Computed values

formula, symmetry, case, theory, remark, result
MgZn2O3, Amm2, "Fe substituting for Zn (site 3 of 4), 1 in 8", rVV10, -, calculated gap between filled and empty levels 0.000 eV
Mo3VS5Se3, P3m1, "neutral Mo vacancy (site 1 of 3), 36-atom cell, from the pure elements", SevenNet-0 (machine-learned potential), doubtful: it includes the strain energy of another functional's geometry, formation energy 4.2 eV
clinopyroxene NaFeGe2O6, -, -, r2SCAN+rVV10, not the ground state, magnetic moment 0.5 μB/atom
MnFe6Ga, P-6m2, -, MGGAC, -, density of states within about 0.4 eV of the Fermi level 0.664 states/eV per atom; spin polarisation near the Fermi level -51.68 %; largest spin moment on one atom 3.838 μB
Rh2CuAl3, P2/m, -, PET-OMat-S (machine-learned potential), -, volume 14 Å³/atom
Fe2P2O7 (010), P2_1/c, 9.8 Å film, GAM, doubtful: the gap is so narrow that the bands may be crossed or inverted, calculated band gap 0.1 eV
GeBi4Se7, P-3m1, -, vdW-DF2, -, calculated widest gap near the Fermi level 0.549 eV; calculated gap between filled and empty levels 0.549 eV
Cs4La4Bi4SeS, Cmmm, -, PET-OMat-S (machine-learned potential), -, volume 46 Å³/atom
ScPd2Cu, P4/mmm, "Zn substituting for Cu, 1 in 8", r2SCAN+rVV10, -, substitution energy 0.2 eV
Ta3Mo, P4/nmm, "neutral tantalum-site vacancy (VTa) (next to 4 Mo and 10 Ta), 32-atom cell", PBEsol, -, density of states within about 0.4 eV of the Fermi level 1.092 states/eV per atom
CaCu3S3, R-3, -, r2SCAN, -, density of states within about 0.4 eV of the Fermi level 0.638 states/eV per atom
Mg4Co, C2/c, -, HISS, -, calculated band gap 0.0 eV